Calculated properties

CsIn₃Br₄ (Cmmm, orthorhombic) by MACE-MPA-0 (machine-learned potential) => shear modulus (Hill average) 5.56 GPa, Young's modulus (Hill average) 14.85 GPa, Poisson's ratio (Hill average) 0.335, longitudinal speed of sound in a polycrystal 2.360 km/s, transverse speed of sound in a polycrystal 1.175 km/s, elastic Debye temperature 113.8 K
CdZn₂Se₃ (Imm2, orthorhombic), at 2 gigapascals by vdW-DF-C09 => volume 24.0 Å³/atom
Ta₂WCu (Fm3̄m, cubic) by MS2 => calculated band gap 0.00 eV
Hf₂V₃Pt (R3̄m, rhombohedral), [0001] axis strained uniaxially by +1.5% by hybrid DFT (HSE06) (remark: without LO-TO splitting) => highest zone-center phonon frequency 310 cm-1